DFT results

Calculations on magnesium yttrium carbide (MgY₃C) (Pm3̄m) (+3% [110] uniaxial strain, lateral dimensions fixed) with r²SCAN yield an electronic density of states near the Fermi level (within about 0.2 eV) of 1.206 states/eV per atom, a ΔE vs. the undeformed cell of 8.235 meV per atom and an applied uniaxial stress (σ > 0 for tension) of 3.525 GPa.

Calculations on Ti2ZnN (P63/mmc) (-2.4% uniaxial strain along [1-100]) with DFT-LDA yield an electronic density of states near the Fermi level (within about 0.2 eV) of 0.610 states/eV per atom.

Calculations on ScRuRhGa (F-43m) with r²SCAN yield an electronic density of states near the Fermi level (within about 0.2 eV) of 0.609 states/eV per atom and a mean Fermi speed of 4.615 10⁵ m/s.

Calculations on IrCuZnAl (I-4m2) (on the lattice of IrCuZnGa) with optPBE-vdW yield an electronic density of states near the Fermi level (within about 0.2 eV) of 0.322 states/eV per atom and a mean Fermi speed of 7.069 10⁵ m/s.

Calculations on Nb4Rh (I4/m) with r²SCAN+SOC yield an electronic density of states near the Fermi level (within about 0.2 eV) of 0.679 states/eV per atom.

With MS-PBEl, we obtain for hafnium tantalum niobium carbide (HfTaNbC₂) (Imm2) (under biaxial strain of +2% in the (001) plane, other dimensions fixed) an electronic density of states near the Fermi level (within about 0.2 eV) of 0.317 states/eV per atom.

With GGA-PBEsol, we obtain for ordered Sn₀.₆Si₀.₄ (I4₁/amd) an electronic density of states near the Fermi level (within about 0.2 eV) of 0.106 states/eV per atom, a Hill-averaged shear modulus GH of 28.04 GPa, a polycrystalline Young's modulus (Hill) of 71.98 GPa, an elastic constant C11 of 89.58 GPa, an elastic constant C12 of 37.03 GPa and an elastic constant C13 of 40.10 GPa.

With PBEsol+SOC, we obtain for inverse Heusler Fe₂CoGa an electronic density of states near the Fermi level (within about 0.2 eV) of 0.873 states/eV per atom, a largest atomic spin magnetic moment of 2.547 μ_B and a maximum absolute local orbital moment of 0.050 μ_B.

Calculations on zirconium sulfide (Zr₂S) (P6₃/mmc) (+0.75% axial strain in the [0001] direction) with OFR2 yield an electronic density of states near the Fermi level (within about 0.2 eV) of 0.443 states/eV per atom, a ΔE vs. the undeformed cell of 0.773 meV per atom and an applied uniaxial stress (σ > 0 for tension) of 1.593 GPa.

Calculations on V₂SiSb₃ (P4̄m2) with AM05 yield an electronic density of states near the Fermi level (within about 0.2 eV) of 0.629 states/eV per atom.

Calculations on LaZnGe₂Si (I4mm) with r²SCAN yield an electronic density of states near the Fermi level (within about 0.2 eV) of 0.316 states/eV per atom, a Drude ħω_p (rms average over x, y and z) of 5.937 eV, a ħω_p,ab of 7.094 eV, an unscreened plasma frequency along c of 2.258 eV, a ⟨ρλ⟩ (orientational average) of 13.69 10⁻¹⁶ Ω m² and a basal-plane ρλ of 9.793 10⁻¹⁶ Ω m².

With GGA-PBEsol, we obtain for silver cadmium vanadium telluride (Ag₂CdVTe₄) (I4̄2m) (-1% axial strain in the [001] direction) an electronic density of states near the Fermi level (within about 0.2 eV) of 0.376 states/eV per atom, a near-EF spin polarization of 98.85 %, a largest atomic spin magnetic moment of 1.203 μ_B, a ΔE vs. the undeformed cell of 0.119 meV per atom and an applied uniaxial stress (σ > 0 for tension) of -0.173 GPa.

Calculations on intermetallic Ti₄AgAl₃ (I4/mmm) (with the lattice vectors of Sc₄AgAl₃) with HISS yield an electronic density of states near the Fermi level (within about 0.2 eV) of 0.493 states/eV per atom.

Calculations on intermetallic BaMgAl₃ (I4̄m2) with MS-PBEl yield an electronic density of states near the Fermi level (within about 0.2 eV) of 0.333 states/eV per atom.

With GGA-PBEsol, we obtain for Zn5Cu4 (I4/mmm) (at 12 GPa) an electronic density of states near the Fermi level (within about 0.2 eV) of 0.210 states/eV per atom.

Calculations on intermetallic ZrVMo (Imma) with GGA-PBEsol yield an electronic density of states near the Fermi level (within about 0.2 eV) of 1.094 states/eV per atom, a Drude ħω_p (rms average over x, y and z) of 4.208 eV and a ⟨ρλ⟩ (orientational average) of 9.518 10⁻¹⁶ Ω m².